1. InGa3Se5 (I2_12_12_1): HSE06 calculated minimum direct band gap 0.72 eV, calculated band gap with SOC 0.65 eV
2. TiWO5 (P4/n): HSE06 calculated minimum direct band gap 4.19 eV
3. calcium ferrite-type MgAl2O4: HSE06 calculated minimum direct band gap 7.19 eV, density 3.96 g cm⁻³ [experiment: MgAl2O4 (spinel, Fd-3m): density = 3.55 g/cm³ (given as specific gravity)]
4. LiZr2N3 (C2/c): r2SCAN calculated minimum direct band gap 1.40 eV